We ran r2SCAN meta-GGA on DyNi2B2 (I4/mmm) (remark: 4f moments left out; the magnetic order is undecided) and found that its net moment is 0.12 μB/atom.
When tetragonal KSbF<sub>6</sub> (No. 132) is calculated with HSE06 hybrid DFT, the calculated least direct gap is 7.72 eV.
When HF with trifluoroacetic acid, 220 °C, 20000 Pa is calculated with B3LYP-D3(BJ) (remark: the pressure is the additive's, beside 1,000 Pa of HF), the helper's saddle energy on oxide is 0.26 eV.
When FeIBr (No. 17) is calculated with r2SCAN+rVV10, the exfoliation energy is 12.5 meV/Å² and the exfoliation energy without the dispersion term is 2.6 meV/Å².
We ran r2SCAN+rVV10 on Li5TeI3 (P-3m1) and found that its energy of formation is -1.26 eV/atom.
We ran VASP (PBE, k-mesh) on OV⁰ in 3C-SiC with back C+C+C at (−1, −1, −1)% strain and found that its zero-phonon line is 1.196 eV, its Huang-Rhys factor S is 1.79 and its Stark dipole along z is -0.378 D.
When AlB2-type ZrB<sub>2</sub> is calculated with DFT (PBE), the density is 6.07 g/cm³, the energy above competing phases is -353 meV/atom, the cohesive energy is 7.25 eV/atom and the states at Fermi level is 0.10 per eV per atom. In the lab, it shows a density of 6.11 g/cm³ (theoretical density) and a cohesive energy of 7.11 eV per atom (hexagonal, atomization energy from thermochemical data at 298 K).
We ran PBEsol ΔSCF on Sr<sub>3</sub>H<sub>10</sub>B<sub>2</sub>F<sub>2</sub> (No. 2) (site: Sr1) and found that its Stokes shift of Ce³⁺ is 0.47 eV.